First-principles data

[r2SCAN] CaMg5P4 (space group P-3m1), +1.6% biaxial strain parallel to (0001): static relative permittivity = 18.4
[PBEsol] CaMg2BiAs (space group P3m1) (remark: doubtful): static relative permittivity = 18.6
[PBEsol] ZnZrO3 (space group R-3), with the lattice vectors of ZnTiO3: static relative permittivity = 15.6
[PBEsol] CsYIn2Br6 (space group R3): static relative permittivity = 11.1
[r2SCAN] BaLuO6Br (space group P312), with the lattice vectors of BaLuO6I: static relative permittivity = 13.1
[PBEsol] SrLaNO (space group R3m): static relative permittivity = 42.6
[PBEsol] α-TeO2 (space group P41212), +2.4% uniaxial strain along [100], other dimensions held: static relative permittivity = 26.3; vs measured: unstrained TeO2 (paratellurite, P41212): static permittivity = 23.44 (single crystal, 300 K)
[r2SCAN] Cu2CdCl4 (space group P-42m) (remark: doubtful): static relative permittivity = 7.5
[r2SCAN] CaCdSn2O6 (space group Imm2): static relative permittivity = 25.7
[PBEsol] SrSiF6 (space group Fm-3m): static relative permittivity = 4.2
[r2SCAN] Mg4SnGeO8 (space group F-43m): static relative permittivity = 8.9
[PBEsol] LuSnSbO6 (space group P312): static relative permittivity = 12.9
[r2SCAN] Cs2KRhCl6 (space group Fm-3m): static relative permittivity = 6.4
[PBEsol] LiNbO3-type ZnTiO3 (space group R3c): static relative permittivity = 37.3; vs measured: ZnTiO3 (R-3): static permittivity = 20 (at 1 MHz)
[r2SCAN] NaGeCl3 (space group R3c): static relative permittivity = 4.7
[PBEsol] Cd3HgF8 (space group Pm): static relative permittivity = 13.4